amorphous InGaZnO4 quenched at 3 K/ps, In atom (bonded to 5 O; 3.42 Å from the defect) at interstitial H (charge +1; as a hydroxyl; nearest metals Zn at 2.4 Å, Zn at 2.5 Å, In at 2.6 Å, In at 2.8 Å and Ga at 3.3 Å)
functional: DFT (r2SCAN)
remark: not checked against measurements; a learned potential made the glass; without the cell's charged background, about 0.2 eV higher per unit of positive charge; with the core hole its sign may differ
initial-state In 1s core-level binding energy shift relative to the In average in the defect-free film: 0.51 eV
initial-state contribution to the In 1s binding energy shift, referenced to the same atom with no defect present: 0.01 eV